DFT results

Al₃Co₄Ta [No. 139], (100)-oriented surface, 8.2-Å-thick slab by HSE06 -> theoretical E_gap 0.00 eV